Computed values

With r2SCAN+rVV10, we obtain for C16H13N3O2 (P-1) an electrons per atom (filled shells, C 2p) of 2.8, a band centre from the valence band top (filled shells, C 2p) of -5.01 eV, an electrons per atom (filled shells, H 1s) of 0.7, a band centre from the valence band top (filled shells, H 1s) of -5.64 eV, an electrons per atom (filled shells, O 2p) of 4.3 and a band centre from the valence band top (filled shells, O 2p) of -3.96 eV.

With r2SCAN+rVV10, we obtain for K₂PdAs₂Se₆ (P-3, No. 147) an electrons per atom (filled shells, K 3p) of 6.0, a band centre from the valence band top (filled shells, K 3p) of -13.85 eV, an electrons per atom (filled shells, Pd 4d) of 8.7, a band centre from the valence band top (filled shells, Pd 4d) of -4.00 eV, an electrons per atom (filled shells, As 4s) of 1.8 and a band centre from the valence band top (filled shells, As 4s) of -10.60 eV.

With r2SCAN, we obtain for Sr₃HoRhO₆ (R-3c, No. 167) an electrons per atom (filled shells, Ho 5d) of 1.3, a band centre from the valence band top (filled shells, Ho 5d) of -3.43 eV, an electrons per atom (filled shells, Rh 4d) of 7.3, a band centre from the valence band top (filled shells, Rh 4d) of -2.38 eV, an electrons per atom (filled shells, O 2p) of 5.1 and a band centre from the valence band top (filled shells, O 2p) of -2.94 eV.

With r2SCAN, we obtain for La₂Pt₆CuB (R-3m, No. 166) an electrons per atom (filled shells, La 5d) of 2.0, a band centre from the Fermi level (filled shells, La 5d) of -3.18 eV, an electrons per atom (filled shells, La 4f) of 0.2, a band centre from the Fermi level (filled shells, La 4f) of -2.47 eV, an electrons per atom (filled shells, Pt 5d) of 8.9 and a band centre from the Fermi level (filled shells, Pt 5d) of -3.23 eV.

With r2SCAN, we obtain for Ba3Ag3Zn8 (Immm) an electrons per atom (filled shells, Ba 5p) of 6.0, a band centre from the Fermi level (filled shells, Ba 5p) of -14.18 eV, an electrons per atom (filled shells, Ag 4d) of 9.9, a band centre from the Fermi level (filled shells, Ag 4d) of -5.12 eV, an electrons per atom (filled shells, Zn 3d) of 10 and a band centre from the Fermi level (filled shells, Zn 3d) of -7.42 eV.

With r2SCAN, we obtain for SrSiP₂ (I-42d, No. 122) an electrons per atom (filled shells, Si 3p) of 2.5, an electrons per atom (filled shells, P 3p) of 4.2 and a band centre from the valence band top (filled shells, P 3p) of -2.69 eV.

With r2SCAN+U, we obtain for Na₃Ni(AsO₄)(CO₃) (P2₁/m, No. 11) an electrons per atom (filled shells, Ni 3d) of 8.2, a band centre from the valence band top (filled shells, Ni 3d) of -2.28 eV, an electrons per atom (filled shells, C 2p) of 1.4, a band centre from the valence band top (filled shells, C 2p) of -6.14 eV, an electrons per atom (filled shells, As 4s) of 0.5 and a band centre from the valence band top (filled shells, As 4s) of -8.50 eV.

With r2SCAN+rVV10, we obtain for Tm₂YbSe₄ (Pnma, No. 62) an electrons per atom (filled shells, Tm 5d) of 1.8, an electrons per atom (filled shells, Yb 5d) of 1.6, an electrons per atom (filled shells, Yb 4f) of 13.6, a band centre from the Fermi level (filled shells, Yb 4f) of -0.09 eV, an electrons per atom (filled shells, Se 4p) of 4.7 and a band centre from the Fermi level (filled shells, Se 4p) of -3.86 eV.

With r2SCAN, we obtain for TiTaB (Cmcm, No. 63) an electrons per atom (filled shells, Ti 3d) of 2.8, a band centre from the Fermi level (filled shells, Ti 3d) of -1.24 eV, an electrons per atom (filled shells, Ta 5d) of 4.0, a band centre from the Fermi level (filled shells, Ta 5d) of -2.55 eV, an electrons per atom (filled shells, B 2p) of 2.6 and a band centre from the Fermi level (filled shells, B 2p) of -4.32 eV.

With r2SCAN+U, we obtain for Mn3VSb2(PO4)6 (R3) an electrons per atom (filled shells, Sb 5p) of 1.3, a band centre from the valence band top (filled shells, Sb 5p) of -5.49 eV, an electrons per atom (filled shells, P 3p) of 1.0, a band centre from the valence band top (filled shells, P 3p) of -6.37 eV, an electrons per atom (filled shells, O 2p) of 5.0 and a band centre from the valence band top (filled shells, O 2p) of -4.26 eV.

Calculations on Pd2Au8Zn (C2/m) with r2SCAN yield an electrons per atom (filled shells, Pd 4d) of 9.5, a band centre from the Fermi level (filled shells, Pd 4d) of -2.24 eV, an electrons per atom (filled shells, Au 5d) of 9.8, a band centre from the Fermi level (filled shells, Au 5d) of -4.43 eV, an electrons per atom (filled shells, Zn 3d) of 10 and a band centre from the Fermi level (filled shells, Zn 3d) of -7.79 eV.

With r2SCAN, we obtain for Li4RhSnO6 (C2) an electrons per atom (filled shells, Rh 4d) of 7.0, a band centre from the valence band top (filled shells, Rh 4d) of -3.23 eV, an electrons per atom (filled shells, Sn 5s) of 0.7, a band centre from the valence band top (filled shells, Sn 5s) of -6.89 eV, an electrons per atom (filled shells, Sn 5p) of 0.9 and a band centre from the valence band top (filled shells, Sn 5p) of -4.87 eV.

With r2SCAN, we obtain for yavapaiite-type BaSn(PO₄)₂ an electrons per atom (filled shells, P 3p) of 1.1, a band centre from the valence band top (filled shells, P 3p) of -4.82 eV, an electrons per atom (filled shells, O 2p) of 5.1 and a band centre from the valence band top (filled shells, O 2p) of -2.58 eV.

Calculations on Cs2Ba(O2)2 (I-42d) with r2SCAN yield an electrons per atom (filled shells, Cs 5p) of 5.9, a band centre from the valence band top (filled shells, Cs 5p) of -8.36 eV, an electrons per atom (filled shells, Ba 5p) of 5.9, a band centre from the valence band top (filled shells, Ba 5p) of -11.27 eV, an electrons per atom (filled shells, O 2p) of 4.7 and a band centre from the valence band top (filled shells, O 2p) of -2.59 eV.

With r2SCAN+rVV10, we obtain for NbVTe₄ (P2/m, No. 10) an electrons per atom (filled shells, Nb 4d) of 4.2, a band centre from the Fermi level (filled shells, Nb 4d) of -2.66 eV, an electrons per atom (filled shells, V 3d) of 3.9, a band centre from the Fermi level (filled shells, V 3d) of -1.59 eV, an electrons per atom (filled shells, Te 5s) of 1.8 and a band centre from the Fermi level (filled shells, Te 5s) of -11.19 eV.

With r2SCAN, we obtain for Fe₂CuAl (I4/mmm, No. 139) an electrons per atom (filled shells, Fe 3d) of 6.8, a band centre from the Fermi level (filled shells, Fe 3d) of -2.69 eV, an electrons per atom (filled shells, Cu 3d) of 9.7, a band centre from the Fermi level (filled shells, Cu 3d) of -3.73 eV, an electrons per atom (filled shells, Al 3p) of 2.7 and a band centre from the Fermi level (filled shells, Al 3p) of -3.92 eV.

With r2SCAN, we obtain for ScPd9Al2 (P4/mmm) an electrons per atom (filled shells, Sc 3d) of 1.7, a band centre from the Fermi level (filled shells, Sc 3d) of -2.49 eV, an electrons per atom (filled shells, Pd 4d) of 9.3, a band centre from the Fermi level (filled shells, Pd 4d) of -2.79 eV, an electrons per atom (filled shells, Al 3p) of 1.9 and a band centre from the Fermi level (filled shells, Al 3p) of -3.90 eV.

With r2SCAN, we obtain for Mg₃Pt₄In₄ (Immm, No. 71) an electrons per atom (filled shells, Pt 5d) of 9.2, a band centre from the Fermi level (filled shells, Pt 5d) of -3.36 eV, an electrons per atom (filled shells, In 5s) of 1.2, a band centre from the Fermi level (filled shells, In 5s) of -5.85 eV, an electrons per atom (filled shells, In 5p) of 2.2 and a band centre from the Fermi level (filled shells, In 5p) of -3.82 eV.

With r2SCAN+U, we obtain for KMnMo2O8 (P-1) an electrons per atom (filled shells, K 3p) of 6.0, a band centre from the valence band top (filled shells, K 3p) of -11.55 eV, an electrons per atom (filled shells, Mn 3d) of 4.8, a band centre from the valence band top (filled shells, Mn 3d) of -3.52 eV, an electrons per atom (filled shells, Mo 4d) of 3.4 and a band centre from the valence band top (filled shells, Mo 4d) of -4.37 eV.

With r2SCAN, we obtain for CZSiS (Pmn2₁, No. 31) an electrons per atom (filled shells, Cu 3d) of 9.8, a band centre from the valence band top (filled shells, Cu 3d) of -1.81 eV, an electrons per atom (filled shells, Zn 3d) of 10, a band centre from the valence band top (filled shells, Zn 3d) of -7.50 eV, an electrons per atom (filled shells, Si 3p) of 2.2 and an electrons per atom (filled shells, S 3p) of 4.9.

With r2SCAN+rVV10, we obtain for TiV₂Te₆ (C2/m, No. 12) an electrons per atom (filled shells, Ti 3d) of 2.9, a band centre from the Fermi level (filled shells, Ti 3d) of -2.12 eV, an electrons per atom (filled shells, V 3d) of 3.9, a band centre from the Fermi level (filled shells, V 3d) of -1.57 eV, an electrons per atom (filled shells, Te 5s) of 1.8 and a band centre from the Fermi level (filled shells, Te 5s) of -11.03 eV.

With r2SCAN, we obtain for Pt₂GeSi₂ (P2₁/m, No. 11) an electrons per atom (filled shells, Si 3p) of 2.6 and a band centre from the Fermi level (filled shells, Si 3p) of -4.01 eV.

Calculations on NaRuCl₆ (R-3m, No. 166) with r2SCAN+rVV10 yield an electrons per atom (filled shells, Ru 4d) of 6.0, a band centre from the valence band top (filled shells, Ru 4d) of -3.78 eV, an electrons per atom (filled shells, Cl 3p) of 5.3 and a band centre from the valence band top (filled shells, Cl 3p) of -1.68 eV.

With r2SCAN, we obtain for Ir₂GeSi (P2₁/c, No. 14) an electrons per atom (filled shells, Ir 5d) of 8.1, a band centre from the Fermi level (filled shells, Ir 5d) of -3.19 eV, an electrons per atom (filled shells, Ge 4s) of 1.4, a band centre from the Fermi level (filled shells, Ge 4s) of -9.22 eV, an electrons per atom (filled shells, Ge 4p) of 2.7 and a band centre from the Fermi level (filled shells, Ge 4p) of -4.16 eV.

With r2SCAN+rVV10, we obtain for C15H18ClNO2 (P-1) an electrons per atom (filled shells, C 2p) of 2.8, a band centre from the valence band top (filled shells, C 2p) of -4.91 eV, an electrons per atom (filled shells, H 1s) of 0.7, a band centre from the valence band top (filled shells, H 1s) of -5.34 eV, an electrons per atom (filled shells, O 2p) of 4.6 and a band centre from the valence band top (filled shells, O 2p) of -3.45 eV.

With r2SCAN, we obtain for Sc₂Mg₂Rh (I4/mmm, No. 139) an electrons per atom (filled shells, Sc 3d) of 1.9, a band centre from the Fermi level (filled shells, Sc 3d) of -2.02 eV, an electrons per atom (filled shells, Rh 4d) of 8.4 and a band centre from the Fermi level (filled shells, Rh 4d) of -3.14 eV.

With r2SCAN+rVV10, we obtain for Na₂PbCeBr₈ (P2/m, No. 10) an electrons per atom (filled shells, Br 4p) of 5.4 and a band centre from the valence band top (filled shells, Br 4p) of -2.01 eV.

Calculations on Sr₄CaSi₃ (I4/mcm, No. 140) with r2SCAN yield an electrons per atom (filled shells, Si 3p) of 4.1 and a band centre from the Fermi level (filled shells, Si 3p) of -1.14 eV.

Calculations on CaPd₂Au₅ (Pbam, No. 55) with r2SCAN yield an electrons per atom (filled shells, Pd 4d) of 9.5, a band centre from the Fermi level (filled shells, Pd 4d) of -2.29 eV, an electrons per atom (filled shells, Au 5d) of 9.8 and a band centre from the Fermi level (filled shells, Au 5d) of -4.26 eV.

Calculations on C₁₆H₃₀NiO₆ (P-1, No. 2) with r2SCAN+rVV10 yield an electrons per atom (filled shells, Ni 3d) of 8.2, a band centre from the valence band top (filled shells, Ni 3d) of -1.56 eV, an electrons per atom (filled shells, H 1s) of 0.6, a band centre from the valence band top (filled shells, H 1s) of -5.87 eV, an electrons per atom (filled shells, C 2p) of 2.8 and a band centre from the valence band top (filled shells, C 2p) of -5.77 eV.

With r2SCAN, we obtain for Tm₃Pt (Pnma, No. 62) an electrons per atom (filled shells, Tm 5d) of 2.0, a band centre from the Fermi level (filled shells, Tm 5d) of -1.79 eV, an electrons per atom (filled shells, Pt 5d) of 8.9 and a band centre from the Fermi level (filled shells, Pt 5d) of -4.01 eV.

Calculations on Cs₂S₂O₃·H₂O (C2/m, No. 12) with r2SCAN yield an electrons per atom (filled shells, Cs 5p) of 6.0, a band centre from the valence band top (filled shells, Cs 5p) of -6.88 eV, an electrons per atom (filled shells, H 1s) of 0.4, a band centre from the valence band top (filled shells, H 1s) of -7.37 eV, an electrons per atom (filled shells, S 3p) of 3.0 and a band centre from the valence band top (filled shells, S 3p) of -2.06 eV.